First-principles data

Q: What does r2SCAN give for HfNiPd2 [P63/mmc]?
A: The B_0 is 197 GPa.

Task: estimate the r2SCAN result for Au3CuLa2 [Imm2].
Answer: B_0 83 GPa

Task: estimate the r2SCAN result for Sm2ZrS5 [Pnma].
Answer: B_0 88 GPa

Q: What does r²SCAN+rVV10 give for SSiTe [I212121]?
A: The B_0 is 26 GPa.

Task: estimate the r2SCAN result for AlGa2Ta [I4/mmm].
Answer: B_0 142 GPa

Q: What does r2SCAN give for Ta3NbMn4Co8Sb8 [C2]?
A: The B_0 is 143 GPa.

Q: What does r²SCAN+U give for AlO32W8Y7 [Fmm2]?
A: The B_0 is 159 GPa.

Q: What does r2SCAN give for AsSc3 [Pnma]?
A: The B_0 is 74 GPa.